DFT (r2SCAN) gives HgW4S8 (mercury tungsten sulfide) [#38] a formation energy of -0.8 eV per atom. DFT (r2SCAN) predicts that Sr6Ga2O8(NH2)F [#5] has a bulk modulus of 80 GPa.